{"formula": "BaO3Zr", "sg": "I4/mcm, no. 140", "xc": "r2SCAN with spin–orbit coupling", "valence spin splitting [meV]": 0.00, "valence spin splitting coefficient α [eV Å]": 0.00, "conduction split off energy [eV]": 0.083, "conduction spin splitting [meV]": 0.00, "conduction spin splitting coefficient α [eV Å]": 0.00}
{"formula": "Na3LiP2O7", "sg": "C2221", "xc": "r2SCAN with spin–orbit coupling", "valence spin splitting [meV]": 0.00, "conduction spin splitting [meV]": 0.00}
{"formula": "IrI2Cl", "sg": "C2/m", "xc": "r2SCAN with spin–orbit coupling", "valence spin splitting [meV]": 0.00, "valence spin splitting coefficient α [eV Å]": 0.00, "conduction spin splitting [meV]": 0.00, "conduction spin splitting coefficient α [eV Å]": 0.00}
{"formula": "CsLa2CuTeS3", "sg": "Cmcm", "xc": "r2SCAN with spin–orbit coupling", "valence spin splitting [meV]": 0.00, "valence spin splitting coefficient α [eV Å]": 0.00, "conduction spin splitting [meV]": 0.00, "conduction spin splitting coefficient α [eV Å]": 0.00}
{"formula": "InTe", "sg": "R-3m, no. 166", "xc": "r2SCAN with spin–orbit coupling", "valence spin splitting [meV]": 0.00, "valence spin splitting coefficient α [eV Å]": 0.00, "conduction spin splitting [meV]": 0.00, "conduction spin splitting coefficient α [eV Å]": 0.00}
{"formula": "C15H13Br2ClN2O3", "sg": "P-1", "xc": "r2SCAN with spin–orbit coupling", "valence spin splitting [meV]": 0.00, "valence spin splitting coefficient α [eV Å]": 0.00, "conduction spin splitting [meV]": 0.00, "conduction spin splitting coefficient α [eV Å]": 0.00}
{"formula": "CuH6Na2Rh", "sg": "P-3m1, no. 164", "xc": "r2SCAN with spin–orbit coupling", "valence spin splitting [meV]": 0.00, "valence spin splitting coefficient α [eV Å]": 0.00, "conduction spin splitting [meV]": 0.00, "conduction spin splitting coefficient α [eV Å]": 0.00}
{"formula": "CaCd2F6", "sg": "P4_2/mnm, no. 136", "xc": "r2SCAN with spin–orbit coupling", "valence spin splitting [meV]": 0.00, "valence spin splitting coefficient α [eV Å]": 0.00, "conduction spin splitting [meV]": 0.00, "conduction spin splitting coefficient α [eV Å]": 0.00}
{"formula": "Ba2CaWO6", "sg": "C2/m", "xc": "r2SCAN with spin–orbit coupling", "valence spin splitting [meV]": 0.00, "valence spin splitting coefficient α [eV Å]": 0.00, "conduction spin splitting [meV]": 0.00, "conduction spin splitting coefficient α [eV Å]": 0.00}
{"formula": "BiNO6Se", "sg": "C2/c, no. 15", "xc": "r2SCAN with spin–orbit coupling", "valence spin splitting [meV]": 0.00, "valence spin splitting coefficient α [eV Å]": 0.00, "conduction spin splitting [meV]": 0.00, "conduction spin splitting coefficient α [eV Å]": 0.00}
{"formula": "Bi3Cl2NaO4", "sg": "Amm2, no. 38", "xc": "r2SCAN with spin–orbit coupling", "valence spin splitting [meV]": 13, "conduction spin splitting [meV]": 240, "conduction spin splitting coefficient α [eV Å]": 1.5}
{"formula": "C6H6BrClKNO3S", "sg": "P2_1/c, no. 14", "xc": "r2SCAN with spin–orbit coupling", "valence spin splitting [meV]": 0.00, "valence spin splitting coefficient α [eV Å]": 0.00, "conduction spin splitting [meV]": 0.00, "conduction spin splitting coefficient α [eV Å]": 0.00}